DFT results

When a neutral Ge vacancy in Ge3Te4 (space group R-3m, no. 166) is calculated with r²SCAN+rVV10, the vacancy-induced Δμ_tot is 0.00 μB.
When a neutral Cu vacancy in Cu3DyS3 (space group R-3, no. 148) is calculated with DFT (r2SCAN) (remark: 4f moments left out), the vacancy-induced Δμ_tot is 0.00 μB.
When a neutral N vacancy in Ni2La3Si2N3 (space group I4/mmm, no. 139) is calculated with DFT (r2SCAN), the vacancy-induced Δμ_tot is 0.98 μB.
When a neutral O vacancy in Dy2MgTiO6 (space group P21/c) is calculated with DFT (r2SCAN) (remark: 4f moments left out), the vacancy-induced Δμ_tot is 0.00 μB.
When a neutral La vacancy in HgPdLa (space group P-62m, no. 189) is calculated with DFT (r2SCAN), the vacancy-induced Δμ_tot is 0.00 μB.
We ran DFT (r2SCAN) on a neutral S vacancy in BeZn3S4 (space group I-42m, no. 121) and found that its vacancy-induced Δμ_tot is 0.00 μB.
We ran DFT (r2SCAN) on a neutral Hf vacancy in pyrochlore Hf2Y2O7 and found that its vacancy-induced Δμ_tot is 2 μB.
We ran DFT (r2SCAN) on a neutral Nb vacancy in Nb7Zr (space group R-3m, no. 166) and found that its vacancy-induced Δμ_tot is 0.00 μB.
We ran DFT (r2SCAN) on a neutral Cu vacancy in CuYS2 (space group P3m1, no. 156) and found that its vacancy-induced Δμ_tot is 0.00 μB.
We ran hybrid DFT (HSE06) on a neutral O vacancy in NdGa3B4O12 (space group R32, no. 155) (remark: 4f moments left out) and found that its vacancy-induced Δμ_tot is 0.00 μB.
We ran DFT (r2SCAN) on a neutral La vacancy in LaPtInH2 (space group P63/mmc) and found that its vacancy-induced Δμ_tot is 0.00 μB.
When a neutral S vacancy in SnAlAgS4 (space group P4_322, no. 95) is calculated with DFT (r2SCAN), the vacancy-induced Δμ_tot is 0.00 μB.